orthorhombic Pd₇Se₄ (P2₁2₁2) | r²SCAN+rVV10 | shear modulus: 30 GPa | Young's modulus: 85 GPa
Th6Mn23-type Lu₆Fe₂₃ | DFT-r2SCAN | shear modulus: 75 GPa | Young's modulus: 189 GPa
PbCuAsO4 (P2/c) | r²SCAN+U+rVV10 | shear modulus: 19 GPa | Young's modulus: 51 GPa
Hg2BeTe3 (Cmc21) | DFT-r2SCAN | shear modulus: 20 GPa | Young's modulus: 52 GPa
tetragonal Sr₂Ca₂P₂O (I4/mmm) | DFT-r2SCAN | shear modulus: 46 GPa | Young's modulus: 110 GPa
orthorhombic La₃CS₂ (Fddd) | DFT-r2SCAN | shear modulus: 50 GPa | Young's modulus: 125 GPa
monoclinic NiV₂Se₄ (C2/m) | r²SCAN+rVV10 | shear modulus: 47 GPa | Young's modulus: 117 GPa
cubic ZrAl₃ | DFT-r2SCAN | shear modulus: 73 GPa | Young's modulus: 180 GPa; vs experiment: ZrAl3 (tetragonal, I4/mmm): Young's modulus 196 GPa
wurtz-stannite AgCd₂GaS₄ | DFT-r2SCAN | shear modulus: 19 GPa | Young's modulus: 51 GPa
monoclinic Li₂Cr(CO₃)(PO₄) (P2₁) | r²SCAN+U | shear modulus: 39 GPa | Young's modulus: 102 GPa
hexagonal Li₂O₂ (P6₃/mmc) | r²SCAN+U+rVV10 | shear modulus: 60 GPa | Young's modulus: 146 GPa
trigonal Fe₅Ge (P3̄m1) | DFT-r2SCAN | shear modulus: 47 GPa | Young's modulus: 129 GPa